| crystal | symmetry | method | calculated band gap [eV] | measured |
|---|---|---|---|---|
| rhombohedral magnesium metatitanate | No. 167 | HSE | 4.00 | MgTiO3 (R-3): band gap 3.7 eV (298 K) |
| monoclinic AgHgPS2O2 | No. 5 | evGW0@r²SCAN | 3.10 | - |